oxygen vacancy (V_O) close to the interface between amorphous Y2O3 and amorphous SiO2, 0.2 Å from interface 1 in a-SiO2, coordinated by 2 Si and 1 Y by TASK (remark: one site in one model; shallow levels aren't counted) → stable charge with the Fermi level at the VBM of amorphous Y2O3 2 e, stable charge with the Fermi level at the CBM of amorphous Y2O3 0.00 e